At the r²SCAN+rVV10 level, cubic Cs2BiHgI6 in No. 225 shows a B0 of 21 GPa. At the r²SCAN level, hexagonal HfMoP in No. 189 shows a B0 of 216 GPa. According to r²SCAN, hexagonal TcRu in No. 187 has a B0 of 334 GPa. According to r²SCAN+rVV10, cubic ordered In0.25Al0.75P in No. 215 has a B0 of 86 GPa. At the r²SCAN+rVV10 level, NdTa3O9 in P21/m shows a B0 of 221 GPa. At the GGA-PBEsol level, trigonal CaTi2N3 in No. 164 shows a B0 of 223 GPa. At the r²SCAN level, triclinic AlVO4 (aluminium orthovanadate) in No. 2 shows a B0 of 122 GPa. At the r²SCAN level, orthorhombic Nb2Ni3Se8 in No. 55 shows a B0 of 31 GPa. At the r²SCAN+D4 level, rhombohedral ZrB (zirconium monoboride) in No. 166 shows a B0 of 159 GPa. According to r²SCAN, orthorhombic SrTb2O4 in No. 62 has a B0 of 117 GPa. According to r²SCAN, Er2Si2O7 in C2/m has a B0 of 157 GPa. At the r²SCAN level, CsErO2 in P63/mmc shows a B0 of 91 GPa. According to r²SCAN, rhombohedral Sc5SbSe4 in No. 166 has a B0 of 83 GPa. According to r²SCAN, tetragonal SrC4O4 (strontium squarate) in No. 140 has a B0 of 64 GPa. At the r²SCAN level, Ti2O(PO4)2 in C2/m shows a B0 of 104 GPa. At the r²SCAN level, tetragonal MnNi2 in No. 141 shows a B0 of 174 GPa. According to r²SCAN+rVV10, sinoite (disilicon dinitride oxide) has a B0 of 126 GPa. At the r²SCAN level, orthorhombic Cs2Li3GaO4 in No. 72 shows a B0 of 52 GPa. At the r²SCAN level, rhombohedral ScWC2 in No. 166 shows a B0 of 270 GPa. At the r²SCAN+U level, monoclinic Ba2Ti6O13 in No. 12 shows a B0 of 137 GPa. At the r²SCAN level, rhombohedral Ca3ZnO4 in No. 167 shows a B0 of 109 GPa. At the r²SCAN level, Co2Ir in Cm shows a B0 of 261 GPa. At the r²SCAN level, cubic RhCu7 in No. 225 shows a B0 of 176 GPa. According to r²SCAN, NaTbO2 in I41/amd has a B0 of 107 GPa.